compound; space group; method; bulk modulus [GPa]
ScNiAs; F-43m; PBEsol; 130
BNa2O4Sc; I-4, #82; PBEsol; 82
AgPdY2; P4/mmm, #123; optPBE-vdW; 77
BaLa2Zn3; P4/mmm, #123; PBEsol; 41
LiNa2; Cmcm, #63; PBEsol; 9
SrCaSc2P2O2; Pm; PBEsol; 55
AlGa2PTe3; Cm, #8; PET-OMAD-S (machine-learned potential); 42
SnSi9; I-4; PET-OMAD-S (machine-learned potential); 81
AuNi2Pt3; P4/mmm, #123; PBEsol; 240
AgCu2PSe4; I-42m, #121; PET-MAD-S 1.6 (machine-learned potential); 61
CGe3Pb4; P-4m2, #115; PBEsol; 49
Pt2S3Se2TaTe; Cm, #8; rVV10; 42
Ge3PbSi8; P3m1, #156; PET-OMAD-S (machine-learned potential); 73
AlCaMg; Imma, #74; SevenNet-0 (machine-learned potential); 42
GeMgSr; Pnma, #62; PBEsol; 44
CsHS3; P21, #4; PBEsol; 11
NaNbS2; P63/mmc, #194; PBEsol; 83
InN2Sc; P4/nmm, #129; PBEsol; 195
AgAuCo4Hf2; I4/mmm, #139; PBEsol; 198
LiPRhSc; F-43m, #216; PBEsol; 137
AgCuGa; P-6m2, #187; PBEsol; 119
BeCd4SSe4; R3m, #160; PET-OMat-S (machine-learned potential); 49
B2CoNiSc; I-4m2, #119; SevenNet-0 (machine-learned potential); 179
BiInSe2; R-3m, #166; PET-OMAD-S (machine-learned potential); 42
In2GaPSb2; P-4m2; PBEsol; 52
Ba3La; Fm-3m, #225; PBEsol; 13
HfPtNiZn; F-43m; PBEsol; 184
Ag2GaS4Y; I-4, #82; HSE12s; 56
C2TiW; P-6, #174; PET-OMat-S (machine-learned potential); 258
GaRhSr; P4/nmm, #129; MACE-MPA-0 (machine-learned potential); 30
Al2MoPt; P4/mmm, #123; HISS; 206
Br4Cl2CsHfLi; C2, #5; PBEsol; 12